## YCu4P2 (P4_2/mnm, No. 136)
r2SCAN results
formation energy: -0.60 eV/atom